At the r2SCAN level, ScRh3In2 (space group Cmmm) shows an occupation n_3d per Sc atom of 1.7, a DOS-weighted average of E − EF over occupied Sc 3d states of -2.74 eV, an occupation n_4d per Rh atom of 8.5, a DOS-weighted average of E − EF over occupied Rh 4d states of -2.51 eV, an occupation n_5s per In atom of 1.0 and a DOS-weighted average of E − EF over occupied In 5s states of -6.79 eV.